Simulation summary

Calculations on HfO2 with a four-coordinated vacancy next to lanthanum under Δμ(O) = −4.1 eV conditions with HSE06 yield a relaxation energy of the first electron of 1.16 eV and an optical depth of the first electron of 3.33 eV.